Formula, Symmetry, Case, Functional, Work function φ [eV]
Hf3BeN (hafnium beryllium nitride), "Cmcm, #63", (011) facet, r2SCAN meta-GGA, 3.76
AgSn2Se3 (silver tin selenide), "C2/m, #12", (130) facet, r2SCAN+rVV10, 4.56
NbFeP (niobium iron phosphide), "Pnma, #62", "(101) facet, nonmagnetic calculation", r2SCAN meta-GGA, 3.90
CdSn2As2 (cadmium tin arsenide), "R-3m, #166", (01-18) facet, RPBE, 4.11
Ni4Au2Si7 (nickel gold silicide), "C2/m, #12", "(51-3) facet, nonmagnetic calculation", r2SCAN meta-GGA, 4.90
Y3SnTe2 (yttrium tin telluride), "C2/c, #15", (131) facet, r2SCAN+rVV10, 3.35
intermetallic Hf2CoIn (110) surface, "Fm-3m, #225", -, r2SCAN+rVV10, 4.36
ZrAsS (211) surface, "P4/nmm, #129", -, r2SCAN+rVV10, 4.85